DFT results

monoclinic GeSi$_{2}$N$_{4}$ (space group Cc) (+0.8% strain applied along the [100] axis) was studied in GFN1-xTB (tight binding), where its mean atomic volume equals 10.9 Å³ per atom.